1. dissociation of adsorbed CH3CH2OH into adsorbed CH3CH2O and H on Ru(0001) with 1.3 preadsorbed ethylbenzene molecules per nm², 1.59 nm² cell, PhEt: ethylbenzene: RPBE//rev-vdW-DF2 (remark: any barrier to entering the layer is left out) apparent activation energy relative to the gas-phase reactant 1.04 eV
2. reaction Mo(CH2CHCH2)Cp(CO)2* → MoCp(CO)2* + CH2CHCH2* on Mo(110) precovered with 4.6 H per nm², 1.75 nm² of surface per periodic cell: optB88-vdW//rev-vdW-DF2 (remark: the same calculation in rev-vdW-DF2 missed its lab check on clean surfaces' barriers; only an estimate, as no saddle converged) apparent activation energy relative to the gas-phase reactant -4.68 eV
3. reaction Rh(acac)(cod)* → Rh(cyclo[CH2CH2CHCHCH2CHCHCH])(acac)* + H* on Rh(111) precovered with 2.5 CH3 per nm², 1.57 nm² cell, acac: acetylacetonate, cod: 1,5-cyclooctadiene: optB88-vdW//rev-vdW-DF2 (remark: the same calculation in rev-vdW-DF2 missed its lab check on clean surfaces' barriers; the search may have missed a lower arrangement of the layer; any barrier to entering the layer is left out) apparent activation energy relative to the gas-phase reactant -2.07 eV